First-principles data

With DFT-r2SCAN, we obtain for a neutral Rh-on-Cu antisite (site 3 of 3) in RhCu5 [Cmmm] (36-atom cell) a DOS near EF (about ±0.4 eV) of 0.593 states/eV per atom.
With vdW-DF-cx, we obtain for a selenium-on-phosphorus substitution (site 1 of 2) in LaYIr2P2O2 [P4mm, #99] (1 in 8) (remark: doubtful: it includes the strain energy of another functional's geometry) a ΔE_sub of 1.1 eV.